With CHGNet 0.3.0 (machine-learned potential), we obtain for orthorhombic ordered W0.5Mo0.5 [Cmme] (biaxially strained by +1% in the (100) plane) a V/N of 16.2 A^3/atom.
With DFT (LDA), we obtain for ZnCu2SnO4 [P4mm] (at 6 GPa) an electronic density of states near the Fermi level (within about 0.2 eV) of 0.368 states/eV per atom.